DFT results

Task: estimate the DFT-PBEsol result for GeSiCSn in Pmm2 (at 4 GPa).
Answer: volume 17.1 A^3/atom

Task: estimate the RPBE result for TaHfC2 in C2/m (C2/m ordering) (remark: doubtful: it includes the strain energy of another functional's geometry).
Answer: energy relative to the ordered Cm structure 3.333 meV atom⁻¹

Q: What does PBE0@PBE give for demicheleite-(Cl) (BiSCl) in Pnma (biaxially strained by -1% in the (001) plane)?
A: The calculated lowest direct bandgap is 3.345 eV.
Measurements on unstrained BiSCl (SbSI type, Pnma) find a band gap of 1.89 eV.

Q: What does DFT (LDA) give for Co3Fe3S8 in R-3m (remark: doubtful: it includes the strain energy of another functional's geometry)?
A: The E_form is -0.67 eV per atom.